Computed values

| formula | system | functional | remark | E_desorption [eV] |
|---|---|---|---|---|
| otherwise adsorbate-free InAs(110) surface | reaction CH3* → CH3(g) (desorption of a radical) at a surface In atom, an adjacent As free of adsorbates, cell area 1.57 nm² | HSE06-D3(BJ)//r²SCAN+rVV10 | not checked against measurements | 1.13 |